Computed values

Crystal; Case; Method; Remark; Result
Bi substituting for Si at the PtSi(001)/Si(001) interface; areal density 0.84 × 10¹⁴ cm⁻²; hybrid DFT (HSE06); "an idealized interface; the same calculation in r2SCAN failed its lab check"; dopant-induced shift of the electron Schottky barrier -0.24 eV
ferroelectric orthorhombic ZrO2(110)/monoclinic Lu2WO6(001) interface; -; r2SCAN+rVV10 with HSE06 band edges; -; "valence band offset ΔEv (positive if lower in Lu2WO6) 0.20 eV; conduction band offset ΔEc (positive if lower in Lu2WO6) 0.96 eV"
junction between AlxGa1−xAs (x = 0.5) and In0.5Al0.5As0.25P0.75 on GaAs(001); -; HSE06 + SOC; -; "conduction band offset ΔEc (positive if lower in Al0.5Ga0.5As) -0.156 eV; valence band offset ΔEv (positive if lower in In0.5Al0.5As0.25P0.75) 0.309 eV; calculated energy gap of Al0.5Ga0.5As 1.956 eV; calculated energy gap of In0.5Al0.5As0.25P0.75 2.109 eV"
cubic Si(100) covered by hexagonal WN(10-10); -; r2SCAN+rVV10 with HSE06 band edges; this method failed a lab check: a barrier's change between two metals on one substrate; "Ec − EF at the interface 0.52 eV; EF − Ev at the interface 0.60 eV"